Simulation summary

formula  space group  system  theory  remark  result
Mg-Cd-Sc-Ag compound MgCdSc3Ag  I4/mmm  +1% isotropic strain within the (110) plane  GGA-PBEsol  -  volume 21.0 Å^3/atom
Pt-Cd-Al compound Pt4Cd3Al  I4/mmm  -  optPBE-vdW  doubtful  Poisson's ratio (Hill) 0.350; polycrystalline longitudinal sound velocity 3.888 km s⁻¹
Lu-Au compound LuAu2  P6/mmm  +1.2% uniaxial deformation along [0001]  vdW-DF-cx  -  volume 20.2 Å^3/atom
ZrTaNi2Ge4 (zirconium tantalum nickel germanide)  P4mm  shear strain of +1.2% between the [001] and [100] directions  LDA  -  average DOS within approximately ±0.2 eV of the Fermi level 0.764 states/eV per atom
Ta-Ti-W compound Ta3Ti2W3  Immm  -1.6% uniaxial deformation along [001]  HISS  -  average DOS within approximately ±0.2 eV of the Fermi level 0.686 states/eV per atom; strain energy 3.352 meV/atom; uniaxial stress (+ tensile, − compressive) -3.523 GPa
Be2SnPbSb4 (beryllium tin lead antimonide)  I-4  -  GGA-PBEsol  -  average DOS within approximately ±0.2 eV of the Fermi level 0.108 states/eV per atom
CdRhSi2  P4/nmm  on the lattice of ZnRhSi2  r2SCAN+SOC  -  theoretical electronic band gap 0.00 eV
YbPt5  P6/mmm  +0.8% uniaxial strain along [0001]  r²SCAN  -  volume 18.0 Å^3/atom
CsUO3Br  P21/m  +3% uniaxial deformation along [010]  GGA-PBEsol  -  lowest zone-centre optic mode frequency (negative when imaginary) 26.12 cm^-1; orientationally averaged electronic relative permittivity εr,∞ 3.779; polarization-averaged long-wavelength refractive index 1.944
Fe2InSi (iron indium silicide)  P4/mmm  spins antiparallel between neighbouring (110) planes  TM  -  net magnetic moment μ 0.00 μB/atom
MnCoNi6  Pmm2  -0.75% uniaxial strain along [001]  MEAM (force field)  -  volume 11.1 Å^3/atom
TaVPt4Ni2  C222  -  PET-OMat-S (machine-learned potential)  without LO-TO splitting  ω_max(Γ) 204 cm^-1
InGa7Se5S3  P3m1  -  rev-vdW-DF2  -  theoretical electronic band gap 0.76 eV
Rh-Co-Ag-Cu compound RhCo3Ag3Cu  P-4m2  -2.25% isotropic strain within the (110) plane  r²SCAN  -  net magnetic moment μ 0.83 μB/atom
NaBeP (sodium beryllium phosphide)  P63/mmc  -  optPBE-vdW  -  enthalpy of formation -0.55 eV/atom
Ag2CdZn3Ga2S8  P1  at 8 GPa  HSE  -  lattice parameter a 6.261 Å; length of lattice vector b 6.477 Å; length of lattice vector c 7.709 Å; crystal density 4.888 g/cc; mean distance to the closest neighbouring atom 2.278 Å; shortest Ag–neighbor distance in the first coordination shell 2.430 Å
Ba2CuOsO6 (barium copper osmium oxide)  I4/m  -  GGA-PBEsol  -  average DOS within approximately ±0.2 eV of the Fermi level 0.732 states/eV per atom; spin polarization ratio near the Fermi energy 52.32 %; largest single-site spin moment (m_max) 0.761 μB
Rh2Pd2SbAs  P4mm  +1% uniaxial deformation along [110]  r²SCAN  -  mean ε_trans -0.279 %
ScSb3Se4TeS  Pm  at 4.5 GPa  r2SCAN+D3(BJ)  -  volume 24.6 Å^3/atom
ordered K0.2Na0.8Cl  Immm  -  vdW-DF-cx  -  enthalpy of formation -2.11 eV/atom
Fr4AuBr3  Cmmm  -  r²SCAN  -  hole effective mass (harmonic mean over directions) 1.710 m0; median energy of optical excitations 8.557 eV
Hf-Mo-Co compound Hf5MoCo4  P4/mmm  shear strain of +3% between the [100] and [001] directions  CHGNet 0.3.0 (machine-learned potential)  -  strain energy 0.579 meV/atom; shear stress 0.323 GPa
La-Ir-Sn compound La9Ir2Sn3  P-3m1  -  mBEEF  -  average DOS within approximately ±0.4 eV of the Fermi level 0.975 states/eV per atom
Sr4MgS5 (strontium magnesium sulfide)  I4/mmm  -  HSE  -  theoretical minimum direct band gap 3.252 eV
SrAgIn  P-62m  -  HSE12s  -  average DOS within approximately ±0.2 eV of the Fermi level 0.533 states/eV per atom
Sr2AuCd3  Imm2  -  GGA-PBEsol  -  enthalpy of formation -0.41 eV/atom
Ba2TiSnO6 (barium titanium tin oxide)  P4/mmm  -  GGA-PBEsol  -  volume 13.3 Å^3/atom
V-Mn-Co-Pb compound V2Mn3CoPb2  R3m  -  r2SCAN+rVV10  -  volume 13.7 Å^3/atom
SrTiV2O8 (strontium titanium vanadium oxide)  P-3m1  -  r²SCAN  doubtful  hole effective mass (harmonic mean over directions) 2.078 m0
Au2CdGeS4  Pmn21  on the lattice of Ag2CdGeS4  r²SCAN  -  mean distance to the closest neighbouring atom 2.295 Å; mean Au-site bond distance (CN = 4) 2.652 Å
wolframite-type InVO4  P2/c  -  GLLB-SC  -  theoretical electronic band gap 3.05 eV
Ti-Ru compound Ti3Ru  Fm-3m  -  LDA  doubtful  energy difference ΔE with respect to the Immm phase 109.0 meV/atom